{"formula": "Si + Pt system (two neutral atoms in free space)", "case": "lowest electronic state found", "xc": "scalar-relativistic r2SCAN", "energy of the next electron configuration found above the lowest (0.3 Å apart) [eV]": 0.61, "energy of the next electron configuration found above the lowest (0.35 Å apart) [eV]": 0.48, "energy of the next electron configuration found above the lowest (0.6 Å apart) [eV]": 0.52, "energy of the next electron configuration found above the lowest (0.7 Å apart) [eV]": 0.51, "energy of the next electron configuration found above the lowest (0.8 Å apart) [eV]": 0.37, "energy of the next electron configuration found above the lowest (0.9 Å apart) [eV]": 0.87}
{"formula": "oxygen vacancy in TiN(001)/monoclinic ZrO2(010)/TiN(001) capacitor stack with 5.5 nm⁻² of additional oxygen", "case": "4.4 Å from the electrode's outer plane at interface 1, in the monoclinic ZrO2, at a site bonded to 4 Zr, 9.2×10¹³ per cm²", "xc": "LAK", "remark": "one site in one model; only metastable here; not checked against measurements", "formation energy at the electrode's Fermi level (against O2 molecules) [eV]": 6.14, "scavenging energy to move this site's O into the electrode (negative if favourable) (on an inner site of the electrode's N, which is pushed towards the interface or into it) [eV]": 5.45, "scavenging energy to move this site's O into the electrode (negative if favourable) (in a vacancy of N that the electrode already has) [eV]": 1.41, "energy to move this site's O to the nearer interface (negative if favourable) [eV]": 4.28}